{"compound": "Ga2In2IrSr", "space_group": "#51", "system": "neutral V_Ir, 24-atom cell", "method": "BLYP", "density of states within about 0.4 eV of the Fermi level [states/eV per atom]": 0.340}
{"compound": "Al4Si4Te3Se", "space_group": "#6", "method": "r2SCAN+rVV10", "energy of formation [eV per atom]": -0.36}